1. perovskite-phase KTaO₃ with Nb occupying 4 of the Ta sites in 8 formula units, Cc structure, single quasi-random supercell, no applied stress, pseudo-cubic axes a, b, c from shortest to longest: PBEsol on r²SCAN+rVV10 geometries (remark: not checked against measurements) a-axis Born effective charge averaged over the K atoms 1.16 e, average Born dynamical charge of K along b 1.16 e, ⟨Z*_cc⟩ of K 1.16 e, a-axis Born effective charge averaged over the Ta atoms 8.66 e, average Born dynamical charge of Ta along b 8.64 e, ⟨Z*_cc⟩ of Ta 8.64 e